When the vacancy-C pair (v$_{\mathrm{Al}}$–C$_{\mathrm{Al}}$) in corundum (alumina) (charge -1, spin 1/2, about C1 symmetry, nucleus: Al with 6 O at 1.89 to 1.95 Å, part of the defect, 5.84 Å from the atom with the most spin) is calculated with HSE06 hybrid DFT, the aluminum-27 nuclear quadrupole coupling eQV_zz/h is 3.97 MHz, the EFG asymmetry (V$_{xx}$ − V$_{yy}$)/V$_{zz}$ is 0.01 and the local spin population from Voronoi analysis is 0.000 electrons.